With r²SCAN+rVV10, we obtain for the etch step *Ti + *I → TiI(g) (the Ti is an adatom, and takes I from the terrace) on Ti(0001) bearing 0.8 terrace I per nm² (surface area of 1.19 nm² per cell) (remark: not checked against measurements; r2SCAN+rVV10's magnetism here may be an artefact) an Ea of 0.08 eV and an Ea,rev (from the adsorbed products) of 0.19 eV.